Relaxed structures from a DFT study of B on Ga's site at the Ga core of the 30° Shockley partial in GaAs (F-43m)

They can include metastable forms and reference structures, such as a clean host or a free molecule. Learned potentials proposed many of the starting structures, and made any amorphous part.

The defect in the dipole's cell (As288BGa287, charge +2), relaxed in r2SCAN:
576
Lattice="21.4436 -19.6645 0.9696 20.3312 19.6645 -0.8532 0 0 16.0337" pbc="T T T"
As 12.495 9.406 -0.355
Ga 28.727 10.217 -0.288
As 17.196 6.137 -0.181
Ga 26.448 6.952 -0.189
As 19.487 9.401 -0.164
As 26.426 9.397 -0.204
Ga 14.826 10.221 -0.237
Ga 21.803 10.213 -0.156
As 14.851 12.688 -0.217
Ga 24.114 13.482 -0.152
As 21.913 2.855 -0.061
Ga 17.263 3.685 -0.112
Ga 24.21 3.679 -0.079
As 24.149 6.129 -0.144
Ga 19.515 6.947 -0.147
As 21.804 12.667 -0.126
Ga 17.185 13.495 -0.141
As 24.135 15.935 -0.08
As 17.242 15.953 -0.065
Ga 19.576 16.784 -0.032
As 12.975 -0.456 0.146
As 19.742 -0.412 0.073
Ga 15.222 0.415 0.059
Ga 22.045 0.405 0.058
Ga 29.002 0.471 0.072
Ga 12.992 -2.917 0.29
Ga 26.868 -2.859 0.274
As 29.291 -6.94 0.414
As 31.622 -3.601 0.432
Ga 10.733 -6.304 0.47
Ga 31.616 -6.091 0.514
As 10.761 -3.895 0.477
As 8.397 -7.014 0.594
Ga 6.1 -2.903 0.717
Ga 33.93 -2.736 0.883
As 6.134 -0.428 0.855
Ga 3.895 0.445 0.958
As 41.188 -0.415 1.077
Ga 38.898 0.427 1.129
As 4.22 2.886 1.201
Ga 6.583 3.686 1.268
As 33.908 -0.244 1.379
As 6.638 6.144 1.372
Ga 34.445 3.702 1.534
As 34.503 6.152 1.546
Ga 8.984 6.926 1.562
Ga 11.33 10.247 1.623
As 11.429 2.808 1.686
As 13.691 6.131 1.726
Ga 29.9 7.008 1.687
As 29.895 9.441 1.699
As 9.58 -0.621 1.764
As 32.178 2.762 1.765
Ga 13.746 3.674 1.802
As 27.615 6.151 1.806
Ga 16.017 6.949 1.807
As 16 9.408 1.78
As 22.96 9.396 1.846
Ga 18.325 10.219 1.836
Ga 25.267 10.211 1.809
As 25.262 12.66 1.836
As 18.436 2.861 1.918
As 25.373 2.862 1.93
Ga 20.745 3.677 1.931
Ga 27.656 3.704 1.884
As 20.679 6.13 1.868
Ga 22.988 6.945 1.862
As 18.338 12.677 1.866
Ga 20.659 13.493 1.888
As 30.307 -0.249 2.049
As 20.705 15.949 1.965
Ga 23.023 16.778 1.952
As 16.291 -0.412 2.119
As 23.224 -0.418 2.072
Ga 11.767 0.395 2.078
Ga 18.59 0.413 2.079
Ga 25.515 0.413 2.054
As 18.731 -16.779 2.201
Ga 21.048 -15.946 2.168
As 21.112 -13.492 2.25
As 21.049 -3.683 2.2
Ga 16.417 -2.864 2.221
Ga 23.36 -2.869 2.207
Ga 16.484 -12.684 2.316
Ga 23.435 -12.673 2.262
As 16.497 -10.231 2.337
As 23.461 -10.214 2.293
Ga 18.809 -9.407 2.293
Ga 25.788 -9.397 2.339
As 18.792 -6.954 2.278
As 25.791 -6.932 2.316
Ga 21.104 -6.137 2.264
As 14.123 -3.7 2.309
As 28.102 -3.621 2.308
B 32.157 0.708 2.312
Ga 14.162 -6.152 2.354
Ga 28.12 -6.099 2.39
Ga 9.557 -3.009 2.408
Ga 30.428 -2.735 2.364
As 30.451 -10.26 2.491
Ga 11.878 -9.431 2.469
As 11.866 -6.992 2.497
As 32.795 -6.938 2.544
Ga 7.236 -6.204 2.614
Ga 35.13 -6.136 2.737
As 7.251 -3.759 2.668
Ga 7.486 0.413 2.746
As 35.184 -3.667 2.81
Ga 37.543 -2.882 2.916
As 2.82 -0.421 2.964
Ga 0.537 0.428 3.014
As 37.759 -0.425 3.107
Ga 35.491 0.404 3.204
As 7.795 2.826 3.261
As 35.64 2.875 3.466
Ga 10.171 3.583 3.612
As 10.165 6.07 3.598
Ga 33.378 7.003 3.558
Ga 31.073 3.834 3.693
As 31.06 6.245 3.669
Ga 12.493 6.927 3.704
As 12.495 9.404 3.653
Ga 28.736 10.228 3.724
As 17.19 6.132 3.829
Ga 26.455 6.964 3.814
As 19.487 9.402 3.845
As 26.43 9.411 3.805
Ga 14.825 10.224 3.77
As 14.845 12.691 3.786
As 14.93 2.856 3.851
As 21.918 2.859 3.948
As 28.827 2.888 3.87
Ga 17.254 3.676 3.901
Ga 24.213 3.683 3.926
As 24.156 6.134 3.866
Ga 19.51 6.946 3.864
Ga 21.804 10.218 3.853
As 21.813 12.675 3.883
Ga 17.178 13.492 3.872
Ga 24.128 13.493 3.858
As 24.176 15.951 3.928
Ga 28.967 0.421 4.021
As 17.232 15.95 3.953
Ga 19.562 16.779 3.983
As 19.78 -0.412 4.079
As 26.684 -0.408 4.069
Ga 15.065 0.412 4.093
Ga 22.074 0.41 4.068
As 22.185 -16.777 4.165
Ga 17.598 -15.94 4.224
Ga 24.517 -15.949 4.18
As 17.586 -3.685 4.223
As 24.546 -3.681 4.231
Ga 19.888 -2.863 4.195
As 12.739 -0.433 4.201
As 17.648 -13.49 4.297
As 24.587 -13.493 4.269
Ga 19.961 -12.668 4.262
Ga 26.92 -12.683 4.334
As 19.973 -10.215 4.293
Ga 22.291 -9.4 4.292
As 15.334 -6.958 4.342
As 22.277 -6.946 4.276
Ga 17.638 -6.135 4.283
Ga 24.597 -6.136 4.302
Ga 12.945 -2.881 4.302
Ga 26.86 -2.854 4.269
As 13.053 -10.232 4.437
As 26.955 -10.219 4.356
Ga 15.355 -9.404 4.35
As 29.305 -6.929 4.416
As 31.677 -3.584 4.415
Ga 29.287 -9.408 4.465
Ga 10.673 -6.136 4.488
Ga 31.63 -6.073 4.507
As 10.64 -3.658 4.501
Ga 32.305 0.678 4.542
As 8.387 -6.991 4.606
Ga 6.168 -2.904 4.722
Ga 34.051 -2.851 4.83
As 6.403 -0.439 4.817
Ga 4.075 0.418 4.935
As 41.146 -0.42 5.107
As 34.357 -0.426 5.192
Ga 38.868 0.428 5.158
As 4.246 2.875 5.2
Ga 6.597 3.676 5.262
As 6.647 6.138 5.368
Ga 34.508 3.786 5.461
As 34.543 6.216 5.537
As 32.251 2.932 5.596
Ga 8.987 6.926 5.562
Ga 11.328 10.248 5.629
As 11.387 2.785 5.718
As 13.678 6.114 5.739
Ga 29.906 7 5.699
As 29.898 9.436 5.713
Ga 13.725 3.65 5.821
Ga 27.654 3.71 5.845
As 27.616 6.156 5.811
Ga 16.008 6.941 5.816
As 15.994 9.403 5.788
Ga 18.321 10.215 5.846
Ga 25.265 10.207 5.82
As 18.44 2.863 5.925
As 25.376 2.864 5.937
Ga 20.747 3.68 5.938
As 20.68 6.131 5.876
Ga 22.989 6.945 5.868
As 22.958 9.396 5.855
As 18.337 12.674 5.874
As 25.255 12.654 5.852
Ga 20.659 13.493 5.895
Ga 23.028 16.785 5.95
As 30.352 -0.311 5.951
As 20.709 15.95 5.97
As 16.311 -0.417 6.069
As 23.236 -0.412 6.093
Ga 18.603 0.414 6.054
Ga 25.533 0.415 6.065
As 18.727 -16.778 6.208
Ga 21.044 -15.945 6.181
As 21.056 -3.677 6.213
Ga 16.418 -2.868 6.215
Ga 23.367 -2.864 6.216
As 21.108 -13.491 6.258
Ga 23.43 -12.669 6.271
Ga 16.516 -12.648 6.314
As 16.513 -10.203 6.346
As 23.457 -10.213 6.3
Ga 18.823 -9.392 6.303
Ga 25.784 -9.402 6.348
As 18.799 -6.941 6.291
As 25.785 -6.941 6.321
Ga 14.167 -6.156 6.347
Ga 21.112 -6.129 6.274
As 14.125 -3.705 6.287
As 28.092 -3.652 6.297
Ga 30.405 -2.755 6.309
Ga 11.629 0.384 6.276
Ga 11.88 -9.434 6.439
As 11.869 -6.997 6.437
Ga 28.113 -6.118 6.391
As 30.452 -10.26 6.494
As 32.792 -6.936 6.549
Ga 7.23 -6.215 6.638
Ga 9.524 -3.007 6.627
As 7.226 -3.775 6.717
Ga 35.133 -6.163 6.761
As 35.191 -3.701 6.844
Ga 37.535 -2.88 6.939
As 2.851 -0.413 6.914
Ga 7.344 0.432 6.948
Ga 0.56 0.428 6.987
As 37.72 -0.416 7.156
Ga 35.458 0.481 7.194
As 9.514 -0.614 7.257
As 7.756 2.851 7.29
As 35.617 2.923 7.442
Ga 10.148 3.601 7.634
Ga 31.082 3.741 7.61
As 10.154 6.081 7.609
Ga 33.384 7.02 7.553
As 31.089 6.184 7.667
Ga 12.488 6.93 7.713
As 12.493 9.406 7.66
Ga 28.73 10.214 7.734
As 28.824 2.897 7.849
As 17.194 6.141 7.839
Ga 26.452 6.954 7.82
As 26.426 9.398 7.814
Ga 14.827 10.215 7.784
As 14.851 12.68 7.806
Ga 29.052 0.46 7.911
As 14.951 2.854 7.858
Ga 17.261 3.689 7.906
Ga 24.211 3.68 7.93
As 24.152 6.13 7.874
Ga 19.513 6.95 7.872
As 19.485 9.403 7.856
Ga 21.801 10.215 7.864
As 21.801 12.67 7.895
Ga 17.182 13.492 7.882
Ga 24.112 13.483 7.869
As 24.132 15.936 7.941
As 21.915 2.857 7.956
As 17.241 15.953 7.965
Ga 19.576 16.783 7.994
As 19.747 -0.408 8.092
As 26.758 -0.409 8.063
Ga 15.22 0.416 8.078
Ga 22.052 0.407 8.076
As 22.191 -16.778 8.169
Ga 24.524 -15.953 8.182
Ga 17.602 -15.937 8.229
As 17.572 -3.677 8.233
As 24.559 -3.676 8.237
Ga 19.878 -2.859 8.202
As 12.973 -0.456 8.164
As 17.651 -13.485 8.303
As 24.589 -13.497 8.269
Ga 19.965 -12.667 8.272
Ga 26.924 -12.696 8.337
As 19.978 -10.214 8.301
Ga 22.296 -9.399 8.302
As 22.283 -6.944 8.284
Ga 17.63 -6.129 8.292
Ga 24.604 -6.134 8.309
Ga 12.992 -2.916 8.307
Ga 26.88 -2.862 8.264
As 13.035 -10.204 8.444
As 26.953 -10.23 8.362
Ga 15.348 -9.397 8.358
As 15.321 -6.949 8.353
As 29.296 -6.941 8.423
As 31.635 -3.596 8.405
Ga 29.285 -9.419 8.472
Ga 10.734 -6.303 8.488
Ga 31.622 -6.088 8.515
As 10.761 -3.895 8.495
As 8.399 -7.016 8.615
Ga 6.099 -2.903 8.739
Ga 33.993 -2.893 8.833
As 6.129 -0.428 8.879
Ga 3.889 0.443 8.984
As 41.189 -0.416 9.114
As 34.283 -0.425 9.164
Ga 38.9 0.428 9.166
As 4.216 2.884 9.222
Ga 6.581 3.685 9.286
As 6.635 6.142 9.389
Ga 34.544 3.794 9.479
As 34.541 6.22 9.539
Ga 32.217 0.665 9.6
Ga 8.981 6.923 9.578
Ga 11.326 10.242 9.639
As 11.428 2.809 9.703
As 32.227 3.044 9.668
As 13.689 6.132 9.743
Ga 29.919 6.978 9.693
As 29.904 9.418 9.717
As 9.579 -0.622 9.783
Ga 13.744 3.675 9.82
As 27.625 6.148 9.816
Ga 16.014 6.952 9.828
As 15.996 9.412 9.806
Ga 25.269 10.209 9.827
As 18.437 2.862 9.935
As 25.383 2.859 9.938
Ga 20.746 3.678 9.947
Ga 27.661 3.703 9.856
As 20.68 6.129 9.885
Ga 22.99 6.944 9.878
As 22.961 9.395 9.863
Ga 18.322 10.22 9.857
As 18.333 12.679 9.89
As 25.263 12.658 9.854
Ga 20.655 13.494 9.91
Ga 25.555 0.412 10.049
As 20.7 15.951 9.992
Ga 23.019 16.779 9.975
As 16.292 -0.411 10.137
As 23.253 -0.414 10.083
As 30.137 -0.407 10.058
Ga 11.765 0.395 10.096
Ga 18.592 0.414 10.096
As 18.727 -16.777 10.216
Ga 21.048 -15.948 10.189
As 21.058 -3.677 10.215
Ga 16.418 -2.863 10.239
Ga 23.37 -2.865 10.219
As 21.11 -13.494 10.267
Ga 23.433 -12.678 10.279
Ga 16.52 -12.648 10.321
As 16.512 -10.204 10.35
As 23.455 -10.221 10.309
Ga 18.823 -9.392 10.308
As 25.777 -6.951 10.331
As 18.8 -6.942 10.293
Ga 21.113 -6.129 10.279
As 14.124 -3.701 10.327
As 28.073 -3.673 10.314
Ga 25.781 -9.412 10.355
Ga 14.163 -6.153 10.371
Ga 28.104 -6.14 10.402
Ga 9.558 -3.011 10.426
Ga 30.408 -2.865 10.364
As 30.447 -10.263 10.506
Ga 11.882 -9.435 10.484
As 11.867 -6.996 10.514
As 32.787 -6.942 10.559
Ga 7.239 -6.209 10.635
As 7.253 -3.763 10.687
Ga 35.127 -6.162 10.77
Ga 7.488 0.414 10.764
As 35.172 -3.694 10.85
Ga 37.525 -2.888 10.944
As 2.807 -0.42 10.993
Ga 0.518 0.427 11.053
As 37.707 -0.42 11.15
Ga 35.452 0.479 11.213
As 7.796 2.826 11.279
As 35.615 2.921 11.468
Ga 10.171 3.584 11.63
As 10.164 6.071 11.616
Ga 33.394 6.994 11.575
Ga 31.036 3.797 11.706
As 31.077 6.217 11.7
Ga 12.492 6.929 11.722
As 12.492 9.407 11.672
Ga 28.746 10.207 11.744
As 17.189 6.13 11.847
Ga 26.461 6.957 11.828
As 26.435 9.403 11.82
Ga 14.82 10.229 11.798
As 14.835 12.701 11.828
As 14.93 2.855 11.867
As 28.801 2.897 11.88
Ga 17.254 3.675 11.918
Ga 24.219 3.679 11.938
As 24.161 6.13 11.88
Ga 19.51 6.945 11.88
As 19.488 9.4 11.862
Ga 21.805 10.216 11.87
As 21.815 12.673 11.899
Ga 17.17 13.498 11.894
Ga 24.129 13.492 11.874
As 24.178 15.95 11.944
Ga 28.951 0.463 12.043
As 21.923 2.857 11.961
As 17.214 15.96 11.984
Ga 19.548 16.783 12.007
As 19.79 -0.412 12.093
As 26.691 -0.423 12.098
Ga 15.065 0.411 12.109
Ga 22.088 0.409 12.079
As 22.176 -16.779 12.189
Ga 24.512 -15.952 12.202
Ga 17.605 -15.938 12.242
As 17.588 -3.685 12.239
As 24.546 -3.684 12.248
Ga 19.891 -2.863 12.21
As 12.739 -0.435 12.218
As 17.645 -13.486 12.314
As 24.582 -13.497 12.288
Ga 19.961 -12.669 12.28
As 19.972 -10.215 12.31
Ga 22.291 -9.403 12.31
As 22.275 -6.947 12.293
Ga 17.64 -6.136 12.3
Ga 24.596 -6.141 12.32
Ga 12.945 -2.884 12.319
Ga 26.866 -2.876 12.286
Ga 26.916 -12.689 12.353
As 26.948 -10.227 12.374
Ga 15.357 -9.406 12.368
As 15.335 -6.96 12.359
As 29.29 -6.947 12.436
As 31.637 -3.619 12.447
As 13.054 -10.239 12.455
Ga 29.282 -9.422 12.484
Ga 10.675 -6.143 12.506
Ga 31.62 -6.109 12.534
As 10.641 -3.664 12.518
As 8.392 -7.007 12.624
Ga 6.17 -2.904 12.738
As 6.406 -0.439 12.833
Ga 33.994 -2.887 12.857
Ga 4.079 0.418 12.952
As 41.094 -0.414 13.143
As 34.259 -0.421 13.193
Ga 38.795 0.43 13.218
As 4.247 2.874 13.218
Ga 6.598 3.676 13.279
As 6.647 6.138 13.386
Ga 34.532 3.783 13.518
Ga 32.191 0.66 13.634
As 34.535 6.212 13.569
Ga 8.987 6.926 13.581
As 11.388 2.785 13.734
As 32.216 3.037 13.709
Ga 29.92 6.962 13.747
As 29.904 9.407 13.737
Ga 11.328 10.247 13.651
Ga 13.726 3.65 13.837
As 13.678 6.114 13.756
As 27.617 6.153 13.832
Ga 16.008 6.94 13.834
As 15.996 9.401 13.807
Ga 25.267 10.203 13.834
As 18.442 2.86 13.939
Ga 27.645 3.712 13.893
As 20.681 6.128 13.89
Ga 22.99 6.942 13.882
As 22.959 9.393 13.87
Ga 18.322 10.214 13.861
As 18.338 12.673 13.888
As 25.258 12.651 13.866
Ga 20.66 13.492 13.909
As 25.373 2.858 13.955
Ga 20.75 3.677 13.952
As 20.71 15.949 13.982
Ga 23.029 16.785 13.963
As 16.312 -0.419 14.083
As 23.238 -0.416 14.111
As 30.12 -0.411 14.094
Ga 18.605 0.411 14.066
Ga 25.536 0.411 14.099
As 18.704 -16.779 14.239
Ga 21.032 -15.949 14.203
As 21.055 -3.679 14.231
Ga 16.418 -2.871 14.231
Ga 23.367 -2.867 14.236
As 21.098 -13.495 14.279
Ga 16.514 -12.653 14.338
Ga 23.423 -12.675 14.291
As 23.45 -10.219 14.319
Ga 18.82 -9.396 14.321
As 25.772 -6.952 14.342
As 18.796 -6.945 14.309
Ga 21.11 -6.132 14.293
As 14.125 -3.709 14.304
As 28.061 -3.677 14.332
Ga 11.631 0.384 14.292
As 16.508 -10.208 14.366
Ga 25.777 -9.411 14.367
Ga 14.166 -6.161 14.365
Ga 28.099 -6.142 14.415
Ga 30.391 -2.868 14.39
As 30.45 -10.26 14.515
Ga 11.881 -9.447 14.462
As 11.87 -7.007 14.456
As 32.786 -6.936 14.578
Ga 7.231 -6.217 14.65
Ga 9.526 -3.009 14.642
As 7.228 -3.777 14.73
Ga 35.114 -6.12 14.798
As 35.134 -3.639 14.911
As 2.85 -0.413 14.924
Ga 37.498 -2.868 14.966
Ga 0.559 0.427 14.995
Ga 7.349 0.433 14.962
As 37.585 -0.401 15.216
As 9.517 -0.615 15.271
As 7.759 2.852 15.306
Ga 35.267 0.477 15.387
As 35.583 2.915 15.514
As 10.156 6.082 15.627
Ga 33.373 6.999 15.603
Ga 10.15 3.602 15.651
As 31.084 6.149 15.739
Ga 12.49 6.93 15.73
Ga 31.073 3.694 15.817
As 14.952 2.853 15.874
As 28.794 2.897 15.894
As 26.724 -0.41 16.121
As 22.191 -16.78 16.184
Ga 24.524 -15.952 16.197
As 17.57 -3.682 16.25
Ga 19.875 -2.863 16.219
Ga 17.579 -15.945 16.265
As 17.635 -13.494 16.33
As 24.588 -13.497 16.286
Ga 19.953 -12.673 16.294
As 19.972 -10.22 16.321
Ga 22.29 -9.403 16.322
As 22.279 -6.948 16.304
Ga 17.626 -6.135 16.311
Ga 24.599 -6.136 16.332
As 24.551 -3.68 16.261
Ga 26.924 -12.696 16.355
As 26.952 -10.23 16.381
Ga 15.342 -9.407 16.381
As 15.318 -6.957 16.372
As 13.031 -10.221 16.47
Ga 29.283 -9.418 16.494
